According to scalar-relativistic r²SCAN, the magnesium–zirconium neutral-atom pair in isolation (lowest state found, a positive value means Zr is the positive end of the dipole) has a dipole at 1.8 Å internuclear separation of 2.29 D, a dipole at 2 Å internuclear separation of 2.65 D, a dipole at 2.2 Å internuclear separation of 1.66 D, a dipole at 2.4 Å internuclear separation of 0.48 D and a dipole at 2.6 Å internuclear separation of 0.39 D.

At the RPBE//rev-vdW-DF2 level, a layer of adsorbed CN on Mo/Si-terminated tetragonal MoSi2(110) (in-plane cell area 1.25 nm²) (remark: not checked against measurements; the surface itself rearranges) shows a coverage-dependent average formation energy per adsorbate, θ = 11.2 nm⁻², relative to CH4, NH3 and H2 in the gas phase of 3.64 eV, a coverage-dependent average formation energy per adsorbate, θ = 12.0 nm⁻², relative to CH4, NH3 and H2 in the gas phase of 3.77 eV and a coverage-dependent average formation energy per adsorbate, θ = 12.8 nm⁻², relative to CH4, NH3 and H2 in the gas phase of 3.88 eV.

At the DD-RSH-CAM level, the Re_Si defect in β-Si3N4 shows a r_min(Re–N), charge state q = -1 of 1.89 angstrom, a Re displacement from the ideal lattice site, charge state -1 of 0.39 angstrom, a r_min(Re–N), charge state q = -4 of 1.77 angstrom, a Re displacement from the ideal lattice site, charge state -4 of 0.90 angstrom, a r_min(Re–N), charge state q = -5 of 1.90 angstrom and a Re displacement from the ideal lattice site, charge state -5 of 0.80 angstrom.

At the r²SCAN level, an In atom (bonded to 5 O; to 6 O without the defect; 2.71 Å from the defect) at an O vacancy holding two H (charge +2; as one H on metal and a hydroxyl; the missing O was bonded to 4 In and 1 Zn; nearest metals Zn at 2.0 Å, In at 2.3 Å, In at 2.6 Å, In at 2.7 Å and In at 2.8 Å) in amorphous In-Zn oxide (In:Zn = 5:1) (remark: not checked against measurements; a learned potential made the glass; without the cell's charged background, about 0.2 eV higher per unit of positive charge; with the core hole its sign may differ) shows an initial-state contribution to the In 1s binding energy shift from the average over In atoms in the defect-free film of 0.51 eV and an initial-state In 1s core-level shift (CLS) from the same atom's binding energy in the pristine structure of 0.41 eV.

According to PBEsol, wurtzite-structure Al0.67Sc0.33N with 50% of its cation sites occupied by Ga (stress-free, one Ga24Sc16Al8N48 SQS, most favourable unconstrained ferroelectric reversal path identified in a cell of 48 f.u.) (remark: not checked against measurements) has a ΔEsw (switching barrier) of 74.5 meV per formula unit.

According to r²SCAN-D4/SMD//B3LYP-D4, GaCl2(H2O)–AsH2 + H3O⁺(aq) (Ga–As acid hydrolysis, GaAs cluster model) (microsolvated by 3 additional H2O, c(etchant) = 1 mol/L, bond hydrolysis) (remark: this method missed its lab check; in ωB97M-V/SMD it lies below a neighboring minimum, so is no barrier from that side; includes the metal's uptake of water; the metal may hold too few waters) has a ΔG of TS2 vs. separated reactants (Ga–As cleavage, 25 °C) of 27.1 kJ mol⁻¹.

At the binary-encounter-Bethe (BEB) theory on Hartree-Fock orbitals with an ωB97M-V threshold level, gaseous Si(NH2)(OMe)2 (name: amidodimethoxosilicon) (remark: not checked against measurements) shows a total electron impact ionisation cross-section at 8 eV of 0.0769 Å², a total electron impact ionisation cross-section at 10 eV of 0.365 Å², a total electron impact ionisation cross-section at 12 eV of 0.654 Å², a total electron impact ionisation cross-section at 15 eV of 1.70 Å², a total electron impact ionisation cross-section at 20 eV of 4.18 Å² and a total electron impact ionisation cross-section at 30 eV of 8.52 Å².

At the r²SCAN+rVV10 level, the band of the rock of SiH3 bonded to Sn (2 modes per cell) at the reacting site after the step SiH4(g) → SiH3* + H* (at the two atoms of one dimer (bare Si and bare Sn)) on silicon (001) (clean, 2x1 reconstruction) (in-plane cell area of 2.4 nm²) (remark: the product may have lower forms) shows a harmonic vibrational frequency (intensity-weighted average) of 477 1/cm and a harmonic frequency with H replaced by D of 354 1/cm.

At the rev-vdW-DF2 level, the reaction CCCCC* → CCC* + C2* on Si-terminated IrSi(011) (axes b < a < c) (remark: this method missed its lab check) shows an Ea from the adsorbed reactant of 1.33 eV.

At the r²SCAN+rVV10 level, the 10-cation-layer free-standing (110) slab of NaCl-type MgO (Fm-3m) (2×2 cell, with 1 × (O replaced by 2 F) on each face per 50 Å² cell) (remark: not checked against measurements) shows an average Bader charge per cation in cation layer 1 from each surface, both sides averaged of 1.67 e, an average Bader charge per cation in cation layer 2 from each surface, both sides averaged of 1.66 e, an average Bader charge per cation in cation layer 3 from each surface, both sides averaged of 1.67 e, an average Bader charge per cation in cation layer 4 from each surface, both sides averaged of 1.67 e and an average Bader charge per cation in cation layer 5 from each surface, both sides averaged of 1.67 e.

According to r²SCAN-D4//ωB97X-D3(BJ), the gas-phase ion-pair formation e⁻ + Si(O)Me2 → Si(O)Me⁻ + CH3⁺ + e⁻ (remark: not checked against measurements) has a reaction threshold energy from thermochemistry at 0 K of 11.81 eV.

At the HSE06 level, tetragonal (P42/nmc) Hf0.5Zr0.5O2 with Ga on 12.5% of the cation sites and compensating vacancies on 3.12% of the O sites (stress-free, one quasi-random Hf14Zr14Ga4O62 cell) (remark: not checked against measurements; the tetragonal cell is distorted, and is tetragonal only on average) shows a shortest axis of the pseudocubic unit cell of 5.050 angstrom, an intermediate pseudocubic lattice parameter of 5.076 angstrom and a longest pseudocubic lattice constant of 5.157 angstrom.

At the harmonic transition-state theory on r²SCAN+rVV10//rev-vdW-DF2 level, the reaction C2* → 2 C* on Co/Si-terminated CoSi(100) precovered with 15.4 Si per nm² (1.17 nm² cell) (remark: the same calculation in rev-vdW-DF2 missed its lab check on clean surfaces' barriers; the surface itself rearranges; the layer rearranges into a higher form than its reference, and a lower one may exist; the slab's lower magnetic state isn't used) shows a base-10 logarithm of the forward reaction rate constant in s⁻¹ at 200 °C of -1.0, a base-10 logarithm of the forward reaction rate constant in s⁻¹ at 300 °C of 1.5, a base-10 logarithm of the forward reaction rate constant in s⁻¹ at 400 °C of 3.2 and a log₁₀(k_−1/s⁻¹), reverse step, per site with θ = 1 for each reacting adsorbate, T = 300 °C of -5.4.

According to ωB97M-V//ωB97X-D3(BJ), gaseous SnH3(OiPr) (name: trihydrido(isopropoxo)tin) (remark: not checked against measurements) has a vertical ionisation energy (VIE) of 9.51 eV, an adiabatic ionisation potential (AIP) of 8.87 eV, an adiabatic electron affinity (AEA) of 0.01 eV and a vertical detachment energy of the anion of 1.65 eV.

At the PBE0-D3(BJ) level, the gas-phase reaction ZnMe2(PMe3) → ZnMe2 + PMe3 shows a Zn-P bond length to the leaving ligand in the reactant of 2.676 angstrom, a summed Wiberg-Mayer bond order to the departing ligand of 0.12, an inverse compliance constant of the breaking bond of 18 N/m, a net Bader charge on the leaving group in the reactant of 0.12 e and an electronic bond dissociation energy without fragment relaxation of 53 kJ mol⁻¹.

According to HSE06, O interstitial in an amorphous SiO2 stack between TaN(001) electrodes with 4.0 nm⁻² excess O (2.1 Å from the outermost electrode layer at interface 2, areal density 8.0×10¹³ cm⁻²) (remark: one site in one model; only its sign was checked against measurements) has an electron barrier shift (positive for an increase in effective work function) of 0.22 eV.

According to ωB97M-V//r²SCAN+rVV10, AlMe3 adsorbed on GaAs(110), with one OH on each top Ga and one H on each top As (molecular adsorption, coverage 0.74 nm⁻²) (remark: not checked against measurements; counts from the monomer, though the vapour can be largely dimers; the surface is metastable, as it has a lower form; at best metastable, as a reacted form is lower in r2SCAN+rVV10) has an energy of adsorption, negative when adsorption is favorable of -1.56 eV.

At the ωB97M-V/C-PCM//B3LYP-D4 level, Si–C bond cleavage in the SiC or SiCO cluster model Si(OH)F2-CH2SiH3 by HF2⁻ in aqueous solution (explicit solvation by 3 further H2O, 1 mol dm⁻³ etchant, by an associative mechanism) (remark: this method missed its lab check) shows a G(INT3, adduct) − G(separated reactants) at 25 °C of 8.8 kJ mol⁻¹, a Gibbs energy of the fourth transition state relative to the separated reactants (Si-C breaks and H transfer, 25 °C) of 113.1 kJ/mol and a relative free energy of the product complex (PC) at 25 °C, with the sum of the isolated reactants set to zero of -101.1 kJ mol⁻¹.

According to r²SCAN, Hf0.25Zr0.75O2 in the polar orthorhombic Pca2_1 phase (0 GPa, one Zr24Hf8O64 quasirandom supercell, spatially uniform +P to −P switching, cross-plane oxygen motion through Pbcm) (remark: not checked against measurements) has a ΔEsw (switching barrier) of 152.0 meV per formula unit and a switched charge density along c divided by two (Ps) of 68.2 μC/cm2.

According to r²SCAN, polar orthorhombic (Pca21) HfO2 with Y on 6.25% of the cation sites and Nb on 6.25% of the cation sites (all stresses relaxed to zero, one SQS model Hf28Y2Nb2O64, homogeneous (not domain-wall) switching with polar and spacer layers swapped) (remark: the same calculation in r2SCAN+rVV10 missed its lab check; another path to the same state is lower; real films switch at far lower fields) has an ideal coercive field from the steepest point of the switching energy profile, forward of 15.0 MV/cm and an intrinsic coercive field from max. dE/dP along the path, backward switching of 15.9 MV/cm.

At the r²SCAN level, the Bi_Zr defect in t-ZrO2 shows a Bader charge on Bi for defect charge state q = +1 of 2.63 e and a Bader charge on Bi for defect charge state q = -1 of 2.06 e.

According to rev-vdW-DF2//r²SCAN+rVV10, AlMe3 adsorbed on α-quartz SiO2(0001) with 9.7 geminal silanols per nm² (molecular adsorption, coverage 0.70 nm⁻²) (remark: the same calculation in r2SCAN+rVV10 missed its lab check) has an adsorption energy with respect to half a free trimethylaluminium dimer of -0.39 eV.

At the RPBE on rescaled r²SCAN geometries level, the O_i defect in orthorhombic RhSi [#62] (ground-state site, O source: H2O, by-product: H2) (remark: not checked against measurements) shows a dissolution energy neglecting zero-point vibrations of 3.01 eV and a ZPE-corrected solution energy (ZPE from r2SCAN) of 2.80 eV.

At the r²SCAN+rVV10 level, wurtzite GaN with B on 8.33% of the cation sites ((0001) film at +3% biaxial strain, one quasi-random Ga44B4N48 cell, single domain) (remark: this method missed its lab check) shows a d33,f (clamped film, out-of-plane) of 3.01 pm/V.

At the optB88-vdW on rev-vdW-DF2 geometries level, an ordered monolayer of the phosphonic acid C7H9O3P (R-PO(OH)2 → RPO3H* + H*, R = benzyl, H* on a surface anion) on bare wurtzite ZnO(10-10) (remark: not checked against measurements; a small difference, which magnifies errors; at one density or more, protons moved, so the layer isn't quite the equation's product) shows an incremental reaction energy per added molecule (2.39 → 2.98 nm⁻², negative if exothermic) of -3.0 eV and an incremental reaction energy per added molecule (2.98 → 3.98 nm⁻², negative if exothermic) of -2.5 eV.

At the r²SCAN + T-matrix and Boltzmann transport level, Zn on C's site in 4H-SiC [P63mc] (4H polytype, hexagonal (h) C site, neutral, 2 unpaired electrons, averaged over directions) (remark: this method missed its lab check; leaves out scattering by the defect's spin or reorientation; may not be converged in the phonon mesh) shows a threshold defect concentration (10% decrease in lattice thermal conductivity κ_lat, 300 K) of 9.9e+17 cm⁻³ and a threshold defect concentration (50% decrease in lattice thermal conductivity κ_lat, 300 K) of 2.4e+19 cm⁻³.

At the harmonic transition-state theory on rev-vdW-DF2 level, the elementary step Mo(CO)2(NO)* + * → Mo(CO)(NO)* + CO* on Mo(110) (remark: this method missed its lab check on barriers; the barrier may be far too high, as the path may not begin at the reactant's lowest pose) shows a base-10 logarithm of the forward reaction rate constant in s⁻¹ at 200 °C of 7.3, a base-10 logarithm of the forward reaction rate constant in s⁻¹ at 300 °C of 8.3, a base-10 logarithm of the forward reaction rate constant in s⁻¹ at 400 °C of 9.1 and a log₁₀(k_−1/s⁻¹), reverse step, per site with θ = 1 for each reacting adsorbate, T = 300 °C of 8.3.

At the DD-RSH-CAM level, Sb on Se's site in α-GeSe [Pnma] (remark: may be too deep; this method missed its lab check) shows an acceptor ionization energy (0/-1) of 0.29 eV and a trap depth Ec − Et (0/-1) of 1.00 eV.

At the r²SCAN+rVV10 level, reconstructed bare β-Ga2O3(010) after substitution of Br for O (2.9 O sites per nm², 2 Br per site) (surface area of 1.37 nm² per cell) (remark: a rebuilt layer, which a real surface needn't reach) shows a q_Br from Bader charge analysis, averaged over added Br with 1 Ga in the first coordination shell of -0.53 e and a ⟨d(Br–Ga)⟩ for added Br bonded to 1 Ga of 2.312 angstrom.

At the HSE06 on r²SCAN geometries level, an In atom (neighbours O at 2.03, 2.16, 2.16, 2.16 and 2.20 Å; nearest metal In at 2.98 Å; 2.66 Å from the defect) at an O vacancy (charge +1; the missing O was bonded to 3 In; nearest metals In at 1.9 Å, In at 2.1 Å, In at 2.7 Å, Zn at 3.2 Å and In at 3.6 Å) in amorphous In-Ga-Zn oxide (In:Ga:Zn = 3:1:1) (remark: a learned potential made the glass; this form is never the stable one in HSE06) shows a Ns↑ − Ns↓ in the atom's PAW sphere of -0.001 electrons, a p component of the local spin magnetization in the PAW sphere of -0.001 electrons and a net spin of d character in the atom's projector augmented-wave sphere of 0.000 electrons.

According to ωB97M-V/C-PCM//B3LYP-D4 with no outer waters, the aqueous equilibrium [Cr(H2O)6]³⁺ + NO3⁻ ⇌ [Cr(NO3)(H2O)5]²⁺ + H2O (ligand, in any protonation state: nitrate) (remark: the same calculation in ωB97M-V/SMD missed its lab check) has a log10 of the stability constant at 25 °C of 8.7.

At the ωB97M-V without VV10//ωB97X-D3(BJ) level, gaseous RhOI2 (name: diiodooxorhodium) shows a dipole moment μ of 0.38 D.